Q: What does HSE06 give for a neutral Co-on-Ru antisite (site 2 of 3) in Ca2Ru3CoGe4 (P-4m2) (30-atom cell)?
A: The electronic density of states near the Fermi level (within about 0.4 eV) is 0.381 states/eV per atom.

Task: estimate the vdW-DF-C09 result for vanadium incorporated on the germanium sublattice in Tl$_2$GeSe$_3$ (P$\bar{1}$, triclinic) (1 of 6 replaced) (remark: doubtful: it includes the strain energy of another functional's geometry).
Answer: energy of substitution -0.9 eV

Task: estimate the HSE06 result for a thin (001)-oriented layer of manganese disilicide (thickness t ≈ 15 Å).
Answer: magnetization M 0.6 μ_B/atom

Q: What does r2SCAN+SOC give for Ga substituting for In (8-fold site) in La3Zn8In3 (C2/m) (1 in 6)?
A: The electronic density of states near the Fermi level (within about 0.4 eV) is 0.480 states/eV per atom.

Q: What does TM give for the neutral boron interstitial in tantalum niobium nitride (Ta$_2$NbN$_3$) (P6$_3$/mmc, hexagonal) (cell size N$_{atoms}$ = 48)?
A: The electronic density of states near the Fermi level (within about 0.4 eV) is 0.302 states/eV per atom.

Q: What does TM give for barium calcium tantalum oxide (Ba$_2$CaTaO$_6$) (C2/m, monoclinic)?
A: The electronic density of states near the Fermi level (within about 0.4 eV) is 0.867 states/eV per atom.

Q: What does r2SCAN give for a neutral native carbon interstitial in zirconium tantalum carbide (Zr$_3$Ta$_4$C$_7$) (P1, triclinic) (cell size N$_{atoms}$ = 42)?
A: The electronic density of states near the Fermi level (within about 0.4 eV) is 0.266 states/eV per atom.

Task: estimate the r2SCAN+D3(BJ)-ATM+SOC result for the (311) surface of L12 Pt3Sn (Pm-3m) (7.2 Å film) (remark: doubtful: it includes the strain energy of another functional's geometry).
Answer: E$_{surf}$ 1.9 J m-2

Q: What does PET-OMAD-S (machine-learned potential) give for HfTiO4 (P4/nbm)?
A: The average volume per atom is 10 A^3/atom.

Task: estimate the PBEsol result for intermetallic Co$_5$Ga$_6$(001) (Immm, orthorhombic) (d$_{slab}$ = 18.0 Å).
Answer: electronic density of states near the Fermi level (within about 0.2 eV) 0.557 states/eV per atom

Task: estimate the r2SCAN+rVV10 result for Ge substituting for Ga (site 5 of 5) in InGa5As4Sb2 (P3m1) (1 in 15).
Answer: calculated occupied-unoccupied gap 0.000 eV

Task: estimate the r2SCAN+rVV10 result for a sheet of TaMo3Se8 (Pm) (1 layer).
Answer: electronic density of states near the Fermi level (within about 0.2 eV) 0.372 states/eV per atom

Task: estimate the PBEsol result for a neutral silver vacancy in strontium silver bismuth fluoride (SrAg$_2$BiF$_8$) (P$\bar{1}$, triclinic) (cell size N$_{atoms}$ = 36) (remark: doubtful: the average over energy may be far from the value at the Fermi level itself, and can even change the other way).
Answer: electronic density of states near the Fermi level (within about 0.4 eV) 0.406 states/eV per atom

Task: estimate the HSE06 result for a neutral zinc vacancy in Zn$_2$CuNiPt$_2$Ti$_2$ (P$\bar{4}$m2, tetragonal) (cell size N$_{atoms}$ = 32).
Answer: electronic density of states near the Fermi level (within about 0.4 eV) 0.536 states/eV per atom

Q: What does WC give for the (0001) facet of iridium zinc germanide (IrZn$_2$Ge) (P6$_3$/mmc, hexagonal) (d$_{slab}$ = 8.2 Å)?
A: The calculated bandgap energy is 0.0 eV.

Task: estimate the optB88-vdW result for indium incorporated on the zinc sublattice (site 2 of 2) in cadmium zinc selenide (CdZn$_3$Se$_4$) (Pmm2, orthorhombic) (1 of 12 replaced) (remark: doubtful: it includes the strain energy of another functional's geometry).
Answer: energy of substitution 1.2 eV

Task: estimate the r2SCAN result for the orthorhombic YMn4Si2 (110) surface (Cmmm) (14.7 Å film).
Answer: average nearest-neighbor distance 2.375 Å, z$_{max}$ − z$_{min}$ of the slab's atomic positions 14.25 Å and smallest interatomic separation 2.176 Å

Q: What does MACE-MPA-0 (machine-learned potential) give for Ca4RhAu3 (R-3m)?
A: The average volume per atom is 23 A^3/atom.

Task: estimate the rMS-RPBEl result for a neutral Ga-on-Nb antisite in NbZn2Ga (P4/mmm) (32-atom cell, from the pure elements) (remark: doubtful: it includes the strain energy of another functional's geometry).
Answer: ΔE$_f$ 2.4 eV

Task: estimate the r2SCAN+rVV10+SOC result for Pd$_2$Hf$_2$Te$_7$Cl (P$\bar{3}$m1, trigonal) (middle dopant pair).
Answer: electronic density of states near the Fermi level (within about 0.4 eV) 0.500 states/eV per atom

Task: estimate the LDA result for the (11$\bar{2}$0) facet of barium tin telluride (Ba$_2$SnTe$_3$) (P$\bar{3}$m1, trigonal) (d$_{slab}$ = 11.9 Å).
Answer: ionisation energy 4.0 eV

Task: estimate the HSE06 result for a thin (110)-oriented layer of intermetallic Ti$_3$RhPt$_2$ (thickness ≈ 8 Å, indexed as {110} in the underlying tetragonal cell, Ni substituted for the outermost Pt).
Answer: electronic density of states near the Fermi level (within about 0.2 eV) 0.787 states/eV per atom

Q: What does r2SCAN+D3(BJ) give for BiSbS$_2$I$_2$ (Pmn2$_1$, orthorhombic)?
A: The ΔH$_f$ is -0.6 eV/atom.

Task: estimate the SevenNet-0 (machine-learned potential) result for tantalum incorporated on the hafnium sublattice (13-fold site) in Pd$_4$Hf$_3$Ge$_2$Si$_2$ (C2/m, monoclinic) (1 of 9 replaced).
Answer: energy of substitution 1.1 eV

Q: What does PBEsol give for the (11$\bar{2}$0) facet of strontium rhodium oxide (SrRh$_2$O$_6$) (P$\bar{3}$1m, trigonal) (d$_{slab}$ = 5.2 Å)?
A: The ionisation energy is 5.9 eV.

Q: What does HSE06 give for the (100) surface of Ag4Al5 (P-1) (4.0 Å film)?
A: The electronic density of states near the Fermi level (within about 0.2 eV) is 0.395 states/eV per atom.

Q: What does PBEsol give for intermetallic Hf$_5$TiCo$_4$Li$_6$ (Amm2, orthorhombic)?
A: The electronic density of states near the Fermi level (within about 0.4 eV) is 0.750 states/eV per atom and the mixing energy relative to Hf$_3$Co$_2$Li$_3$ and Ti$_3$Co$_2$Li$_3$ in the P$\bar{6}$2m structure is 7.265 meV/atom.

Task: estimate the HSE06 result for TlGeI3 (Pnma).
Answer: average volume per atom 38 A^3/atom

Task: estimate the r2SCAN result for Ti3Cu2In3 (P-62m).
Answer: average volume per atom 17 A^3/atom

Task: estimate the HSEsol result for platinum telluride (Pt$_8$Te) (I4/mmm, tetragonal).
Answer: electronic density of states near the Fermi level (within about 0.4 eV) 0.710 states/eV per atom

Q: What does LDA give for RbCsC$_2$O$_2$ (Cmcm, orthorhombic) (remark: doubtful: it includes the strain energy of another functional's geometry)?
A: The ΔH$_f$ is -1.0 eV/atom.

Task: estimate the PBEsol result for intermetallic Pd$_5$Al$_2$(001) (C2/c, monoclinic) (d$_{slab}$ = 7.1 Å).
Answer: E$_{surf}$ 1.8 J m-2